Computed values

Calculations on the (1 1 0) face of Ga₄Al₁₂As₁₅Te (#217) with RPBE yield a N adsorption energy (RPBE) of -0.21 eV. Calculations on K₂CuV₂O₈ (potassium copper vanadium oxide) (#18) with r²SCAN+U yield a V/N of 16 Å³/atom. With r²SCAN, we obtain for TiPd4Zn3 (I4/mmm) a net magnetic moment μ of 0.0 μ_B/atom. Calculations on TbBi₂O₄Cl (#123) with r²SCAN for the defects, against the other code's G0W0 band edges yield a Fermi-level limit for hole doping measured upward from the one-shot GW valence band top of 1.47 eV and a depth of the n-type pinning level below the G₀W₀ quasiparticle CBM of -0.78 eV. Calculations on AcAl₂N₃ (actinium aluminum nitride) (#36) with r²SCAN yield a G-modulus of 77 GPa and an elastic modulus (E) of 197 GPa. With r²SCAN, we obtain for Sc₃HfN₄ (scandium hafnium nitride) (#166) a G-modulus of 177 GPa and an elastic modulus (E) of 422 GPa. Calculations on the (110) surface of Cu2HfO4 (I41/a) with r²SCAN+U yield an ionization potential (IP) of 5.6 eV. When LiGaS2 (Pna21) is measured, the band gap is 4.15 eV. Calculations on lithium gallium disulfide (LiGaS₂) (#122) with DD-RSH-CAM with spin-orbit coupling yield a calculated energy band gap of 5.1 eV. Calculations on the (112̄1) face of langasite-type La₃Zn₃Ge₂SbO₁₄ with r²SCAN yield an E_surf of 1.0 J m⁻². Calculations on BiAsS3 (P21/c) with r²SCAN+D4 yield a G-modulus of 16 GPa and an elastic modulus (E) of 38 GPa. With r²SCAN, we obtain for the (0001) face of lithium bismuthate (LiBiO₃) (#148) an E_surf of 0.2 J m⁻². Calculations on ordered Mg₀.₂₅Cd₀.₇₅O (#31) with HSE yield a calculated direct band gap of 1.94 eV and a calculated fundamental gap including spin–orbit effects of 1.94 eV.